Calculated properties

crystal & case & theory & remark & result \\
\hline
OH-terminated amorphous SiO2 (4.1 OH nm⁻²) & MoO2Br2 adsorbed on a full inhibitor layer of bis(dimethylamino)dimethylsilane (bound by SiMe2(NMe2)2 + H* → SiC4H12N* + C2H7N; 2.1 per nm²), lateral cell area: 1.45 nm² & transition-state theory on optB88-vdW//r2SCAN+rVV10 & not checked against measurements; one patch of a glass that a learned potential made; the slab has a lower form; with estimated vibrations & Arrhenius activation energy for molecular desorption (400 °C) 0.82 eV; lg(k_des/s⁻¹), molecular desorption, T = 250 °C 10.2; lg(k_des/s⁻¹), molecular desorption, T = 400 °C 12.0; lg(k_des/s⁻¹), molecular desorption, T = 550 °C 13.1 \\
amorphous Si3N4, surface groups: 4.3 NH2/nm² + 4.3 NH/nm² & MoO2Cl2 adsorbed on a full inhibitor layer of acetylacetone (enol) (bound by Hacac + NH2* → C5H7O2* + NH3; 3.4 per nm²), less one molecule per cell,, lateral cell area: 1.16 nm² & transition-state theory on ωB97M-V//r2SCAN+rVV10 & not checked against measurements; one patch of a glass that a learned potential made; the slab has a lower form; with estimated vibrations & Arrhenius activation energy for molecular desorption (400 °C) 1.02 eV; lg(k_des/s⁻¹), molecular desorption, T = 250 °C 8.6; lg(k_des/s⁻¹), molecular desorption, T = 400 °C 10.8; lg(k_des/s⁻¹), molecular desorption, T = 550 °C 12.2 \\
bare tungsten(110) & (cyclopentadienyl)tris(dimethylamido)hafnium adsorbed on a full inhibitor layer of 1,3-dimethylimidazol-2-ylidene (bound by IMe → C5H7N2* + ½ H2; 3.4 per nm²), lateral cell area: 1.48 nm² & transition-state theory on optB88-vdW//r2SCAN+rVV10 & not checked against measurements; with estimated vibrations & Arrhenius activation energy for molecular desorption (250 °C) 0.89 eV; lg(k_des/s⁻¹), molecular desorption, T = 150 °C 8.4; lg(k_des/s⁻¹), molecular desorption, T = 250 °C 10.5; lg(k_des/s⁻¹), molecular desorption, T = 350 °C 11.9 \\
OH-terminated amorphous Al2O3 (7.2 OH nm⁻²) & bis(ethylcyclopentadienyl)ruthenium adsorbed on a full inhibitor layer of butylphosphonic acid (bound by BuPO3H2 + OH* → PC4H10O3* + H2O; 5.4 per nm²), lateral cell area: 1.11 nm² & transition-state theory on r2SCAN+rVV10 & not checked against measurements; one patch of a glass that a learned potential made; the reference layer relaxed to a lower form; the slab has a lower form; with estimated vibrations & Arrhenius activation energy for molecular desorption (250 °C) 0.62 eV; base-10 logarithm of the Arrhenius A factor for non-dissociative desorption in s⁻¹ at 250 °C 18.2; lg(k_des/s⁻¹), molecular desorption, T = 150 °C 10.8; lg(k_des/s⁻¹), molecular desorption, T = 250 °C 12.3 \\